Q: What does r²SCAN shifted to the HSE06 gap give for Nb₂Ir₂SnGe [Pm]?
A: The refractive index at long wavelengths is 4.18, the electronic permittivity is 17.4, the refractive index at 589 nm is 5.53, the birefringence at long wavelengths is 0.008, the birefringence at 589 nm is 0.036 and the onset of direct absorption at 1 per μm is 1.81 eV.